The etch step (*C)3Si• + CH3Cl(g) → (*C)3SiCl + CH3(g) (the dangling bond taking Cl from CH3Cl) on hydrogen-terminated 4H-SiC(0001) with one Si-H bond per top-layer Si atom (in-plane cell area of 0.98 nm²) was studied in r²SCAN+rVV10 (remark: on the hexagonally stacked one of this polytype's two terraces; charges from the smooth valence density), where its Bader charge of the reacting Si atom at the transition state equals 2.24 e, its Bader charge of the reacting C atom at the transition state equals 0.06 e and its Bader charge of the reacting Cl atom at the transition state equals -0.38 e.
The reaction (O)2SiH(NMe2)* + H2O → (O)2SiH(OH)* + HNMe2 (co-reactant's ligand exchange; following O-H* + SiH(NMe2)3 → O-SiH(NMe2)2* + HNMe2 and then O-H* + O-SiH(NMe2)2* → (O)2SiH(NMe2)* + HNMe2; the grafted Si is bonded to two O of the surface) on OH-terminated amorphous SiO₂ (4.1 OH nm⁻²) (simulation cell of area 1.45 nm²) was studied in r²SCAN+rVV10 (remark: one patch of a glass that a learned potential made; charges from the smooth valence density), where its Bader charge on the reacting Si atom in the transition state equals 3.04 e, its Bader charge on the reacting N atom in the transition state equals -1.47 e, its Bader charge on the reacting O atom in the transition state equals -1.32 e and its Bader charge on the reacting H atom in the transition state equals 0.56 e.